{"compound": "OH-terminated amorphous HfO2 (6.7 OH nm⁻²)", "system": "reaction O-[C3H9Si]* + Y(MeCp)3 → O-Y(MeCp)2* + [C3H9Si]MeCp (Y(MeCp)3 = tris(methylcyclopentadienyl)yttrium) at a full inhibitor layer of (dimethylamino)trimethylsilane (bound by SiMe3(NMe2) + H* → SiC3H9* + C2H7N; 2.5 per nm²), less one molecule per cell,, slab cell with a surface area of 1.19 nm²", "method": "r²SCAN+rVV10", "remark": "a spectator ligand has slipped on or left its metal; one patch of a glass that a learned potential made", "Si–C distance between the reacting atoms in the transition state [Å]": 2.12, "Y–O distance between the reacting atoms in the transition state [Å]": 2.29, "Si–O distance between the reacting atoms in the transition state [Å]": 2.11, "transition-state Y···C separation, minimum of 5 reacting pairs [Å]": 2.72, "r_TS(Y–C), longest of 5 reacting contacts [Å]": 2.95}